Simulation summary

Within r²SCAN-D4//ωB97X-D3(BJ), the loss of F⁻ from WF4(OH) on gas-phase electron attachment to leave neutral WF3(OH) (remark: not checked against measurements) is found to have a thermochemical reaction threshold ΔE(0 K) of 1.79 eV.
Within r²SCAN-D4//ωB97X-D3(BJ), dissociative electron ionisation of an isolated SOI2 molecule giving neutral SI2, O⁺ and 2 outgoing electrons (remark: not checked against measurements) is found to have a thermochemical reaction threshold ΔE(0 K) of 17.92 eV.
the gas-phase dissociative electron attachment e⁻ + TeMe(SH) → Te(SH)⁻ + CH3 was studied in B2GP-PLYP-D3(BJ)//ωB97X-D3(BJ) (remark: not checked against measurements), where its thermochemical reaction threshold ΔE(0 K) equals 0.16 eV.
Within B2GP-PLYP-D3(BJ)//ωB97X-D3(BJ), dissociative electron attachment to gas-phase SbH2F yielding SbHF⁻ + H (remark: not checked against measurements) is found to have a thermochemical reaction threshold ΔE(0 K) of 1.33 eV.
the gas-phase dissociative electron attachment e⁻ + BH(NHMe)2 → BH(NHMe)⁻ + NHMe was studied in r²SCAN-D4//ωB97X-D3(BJ) (remark: not checked against measurements), where its thermochemical reaction threshold ΔE(0 K) equals 5.09 eV.
Within B2GP-PLYP-D3(BJ)//ωB97X-D3(BJ), the gas-phase dissociative electron attachment e⁻ + ZnEt2(OMe2) → ZnEt(OMe2)⁻ (as loosely held pieces) + C2H5 (remark: not checked against measurements) is found to have a thermochemical reaction threshold ΔE(0 K) of 2.13 eV.
the gas-phase dissociative ionization e⁻ + SnH2(NH2)2 → SnH2(NH2)⁺ + NH2 + 2 e⁻ was studied in PBE0-D3(BJ)//ωB97X-D3(BJ) (remark: not checked against measurements), where its thermochemical reaction threshold ΔE(0 K) equals 9.94 eV.
the gas-phase dissociative ionization e⁻ + CoEt(CO)3 → CoEt(CO)2 + CO⁺ + 2 e⁻ was studied in ωB97M-V//ωB97X-D3(BJ) (remark: not checked against measurements), where its thermochemical reaction threshold ΔE(0 K) equals 15.16 eV.
Within ωB97M-V//ωB97X-D3(BJ), the gas-phase dissociative electron attachment e⁻ + Me2C=CH2 → CH3C(CH)CH3 + H⁻ (parent molecule: isobutene) (remark: not checked against measurements) is found to have a thermochemical reaction threshold ΔE(0 K) of 4.03 eV.
Within PBE0-D3(BJ)//ωB97X-D3(BJ), dissociative electron ionisation of an isolated NbCl2 molecule giving neutral NbCl, Cl⁺ and 2 outgoing electrons (remark: not checked against measurements) is found to have a thermochemical reaction threshold ΔE(0 K) of 17.93 eV.
Within ωB97M-V//ωB97X-D3(BJ), the gas-phase dissociative electron attachment e⁻ + AlCl(NH3) → AlCl⁻ + NH3 (remark: not checked against measurements) is found to have a thermochemical reaction threshold ΔE(0 K) of 0.41 eV.
Within B2GP-PLYP-D3(BJ)//ωB97X-D3(BJ), the gas-phase dissociative ionization e⁻ + MoCl3(NCMe) → MoCl3⁺ + MeCN + 2 e⁻ (NCMe: acetonitrile) (remark: not checked against measurements) is found to have a thermochemical reaction threshold ΔE(0 K) of 9.68 eV.
the gas-phase ion-pair formation e⁻ + RuCl2(OH) → RuCl2⁺ + OH⁻ + e⁻ was studied in PBE0-D3(BJ)//ωB97X-D3(BJ) (remark: not checked against measurements; a ground state's spin is unsure), where its thermochemical reaction threshold ΔE(0 K) equals 10.52 eV.
Within PBE0-D3(BJ)//ωB97X-D3(BJ), the gas-phase dissociative electron attachment e⁻ + OsO2F2 → OsOF2⁻ + O (remark: not checked against measurements) is found to have a thermochemical reaction threshold ΔE(0 K) of 2.37 eV.
Within B2GP-PLYP-D3(BJ)//ωB97X-D3(BJ), the gas-phase dissociative electron attachment e⁻ + IrCp(CO) → Ir(CO)⁻ + Cp (remark: not checked against measurements; a ground state's spin is unsure) is found to have a thermochemical reaction threshold ΔE(0 K) of 1.76 eV.
Within PBE0-D3(BJ)//ωB97X-D3(BJ), Rh(CO)2⁻ formation from gaseous Rh(SiH3)(CO)2 by electron-induced dipolar dissociation with loss of SiH3⁺ (remark: not checked against measurements) is found to have a thermochemical reaction threshold ΔE(0 K) of 8.99 eV.
Within PBE0-D3(BJ)//ωB97X-D3(BJ), the gas-phase ion-pair formation e⁻ + Sn(OMe)4 → Sn(OMe)3⁻ + OCH3⁺ (rearranged) + e⁻ (remark: not checked against measurements) is found to have a thermochemical reaction threshold ΔE(0 K) of 7.23 eV.
Within B2GP-PLYP-D3(BJ)//ωB97X-D3(BJ), the GeH3⁺ + GeH3 + 2e⁻ channel in electron ionization of gaseous Ge2H6 (remark: not checked against measurements) is found to have a thermochemical reaction threshold ΔE(0 K) of 10.91 eV.
the gas-phase dissociative ionization e⁻ + OsH4 → OsH3 + H⁺ + 2 e⁻ was studied in r²SCAN-D4//ωB97X-D3(BJ) (remark: not checked against measurements), where its thermochemical reaction threshold ΔE(0 K) equals 16.62 eV.
the gas-phase ion-pair formation e⁻ + CF3OCF3 → CF3O⁻ + CF3⁺ + e⁻ (parent molecule: bis(trifluoromethyl) ether) was studied in r²SCAN-D4//ωB97X-D3(BJ) (remark: not checked against measurements), where its thermochemical reaction threshold ΔE(0 K) equals 8.97 eV.
dissociative electron ionisation of an isolated SF2Cl molecule giving neutral SFCl, F⁺ and 2 outgoing electrons was studied in CCSD(T)//ωB97X-D3(BJ) (remark: not checked against measurements), where its thermochemical reaction threshold ΔE(0 K) equals 19.33 eV.
Within CCSD(T)//ωB97X-D3(BJ), the process e⁻ + Ga(CF3) → Ga⁻ + CF3 (DEA, gas phase) (remark: not checked against measurements; an atom's spin-orbit lowering may be too small) is found to have a thermochemical reaction threshold ΔE(0 K) of 2.55 eV.
the gas-phase dissociative ionization e⁻ + MgCl(NHtBu) → Mg(NHtBu)⁺ (rearranged) + Cl + 2 e⁻ was studied in PBE0-D3(BJ)//ωB97X-D3(BJ) (remark: not checked against measurements), where its thermochemical reaction threshold ΔE(0 K) equals 11.43 eV.
the polar dissociation of an isolated SiClBrI2 molecule to SiClBrI⁺ and I⁻ by electron impact was studied in CCSD(T)//ωB97X-D3(BJ) (remark: not checked against measurements), where its thermochemical reaction threshold ΔE(0 K) equals 7.46 eV.
Within r²SCAN-D4//ωB97X-D3(BJ), the gas-phase dissociative electron attachment e⁻ + SeOBr → SeBr + O⁻ (remark: not checked against measurements) is found to have a thermochemical reaction threshold ΔE(0 K) of 2.63 eV.
the gas-phase dissociative electron attachment e⁻ + B(O)Me → BO + CH3⁻ was studied in CCSD(T)//ωB97X-D3(BJ) (remark: not checked against measurements), where its thermochemical reaction threshold ΔE(0 K) equals 4.77 eV.
the gas-phase dissociative electron attachment e⁻ + Al(NCO) → Al⁻ + NCO was studied in B2GP-PLYP-D3(BJ)//ωB97X-D3(BJ) (remark: not checked against measurements), where its thermochemical reaction threshold ΔE(0 K) equals 5.08 eV.
the gas-phase dissociative ionization e⁻ + Zr(iPr)(OMe)3 → Zr(OMe)3⁺ + iPr + 2 e⁻ was studied in B2GP-PLYP-D3(BJ)//ωB97X-D3(BJ) (remark: not checked against measurements), where its thermochemical reaction threshold ΔE(0 K) equals 8.50 eV.
Within B2GP-PLYP-D3(BJ)//ωB97X-D3(BJ), the loss of Cl⁻ from Hf(CF3)Cl3 on gas-phase electron attachment to leave neutral Hf(CF3)Cl2 (remark: not checked against measurements) is found to have a thermochemical reaction threshold ΔE(0 K) of 1.93 eV.
Within CCSD(T)//ωB97X-D3(BJ), the polar dissociation of an isolated SnOBr molecule to SnO⁺ and Br⁻ by electron impact (remark: not checked against measurements) is found to have a thermochemical reaction threshold ΔE(0 K) of 7.66 eV.
Within r²SCAN-D4//ωB97X-D3(BJ), the gas-phase electron–YCl3(CO) collision process yielding the YCl2(CO)⁺ fragment ion, a neutral Cl atom and 2 free electrons (remark: not checked against measurements) is found to have a thermochemical reaction threshold ΔE(0 K) of 11.56 eV.
the gas-phase dissociative ionization e⁻ + InHMeCl → InHCl⁺ + CH3 + 2 e⁻ was studied in B2GP-PLYP-D3(BJ)//ωB97X-D3(BJ) (remark: not checked against measurements), where its thermochemical reaction threshold ΔE(0 K) equals 10.01 eV.